DFT results

alpha-quartz SiO2 in P3221, carbon interstitial (C_{i}), charge -2, atom: C with 1 O at 1.45 Å and 2 Si at 1.75 Å, part of the defect / PBEsol ΔSCF on r2SCAN geometries (remark: such values missed their lab check) / C 1s core-level shift with respect to C_Si in the 0 charge state: -11.01 eV